Calculations on 3C-SiC (space group F-43m) doped with 1.5×10²¹ cm⁻³ Mg occupying 3.12% of the C sites (periodic array of neutral dopants, at the undoped r2SCAN lattice, second-lowest competing form, site symmetry -43m) with r²SCAN (remark: not checked against measurements) yield an energy relative to the preferred configuration with 3m site symmetry of 1.09 eV, an average first-shell distance around magnesium of 2.297 angstrom, a Mg off-center displacement of 0.00 angstrom and a spin magnetic moment per dopant atom of 2.28 Bohr magnetons. Calculations on 3C-SiC (space group F-43m) doped with 1.5×10²¹ cm⁻³ Be occupying 3.12% of the Si sites (periodic array of neutral dopants, at the undoped r2SCAN lattice, a competing form, site symmetry -43m) with r²SCAN (remark: not checked against measurements) yield an energy relative to the preferred configuration with 3m site symmetry of 0.08 eV, an average first-shell distance around beryllium of 1.914 angstrom, a Be off-center displacement of 0.00 angstrom and a spin magnetic moment per dopant atom of 1.02 Bohr magnetons.